At the DFT (r2SCAN) level, interstitial N in Ni2Al3 (P-3m1) (another low site, N next to 4 Al, host Ni displaced off the lattice sites, 1.32 Å from the nearest ideal Ni site) shows a N vibrational energy ħω (lowest of three modes, frozen host lattice) of 32 meV, a N vibrational energy ħω (middle of three modes, frozen host lattice) of 73 meV and an energy of the highest of the three local vibrational modes of N in a frozen host lattice of 82 meV.